DFT results

At the ωB97M-V/SMD//B3LYP-D4 level, the fifth transition state in the aqueous cleavage of the Ge-O bond of Ge(OH)F2-OSiH3 (a cluster model of SiGe's oxide) by H3PO4 (3 further explicit waters, etchant at 1 mol/L, associative path; at this point: Ge-O breaks) shows a Wiberg bond order (WBO) of the germanium–oxygen bond to the leaving group of 0.07, a q_IAO(central Ge) of 1.82 e and an IAO charge on the leaving O of -0.89 e.